Calculated properties

formula, case, method, remark, IIR per cell (E ⊥ surface) [km/mol]
α-cristobalite SiO2(101) slab bearing 4.9 single silanols (≡Si-OH) per square nanometer of surface, "band of the O-H stretch of hydrogen-bonded OH bonded to Si (the higher in wavenumber of 2 such; one mode per cell) at the reacting site before the step O-Ru(C5H5)(CO)2* + H2O → O-Ru(OH)(CO)2* + CpH (earlier: RuCpEt(CO)2 binds at O-H and loses Et as C2H6), 1.6 nm² per periodic cell", r²SCAN+rVV10, not checked against measurements, 5.8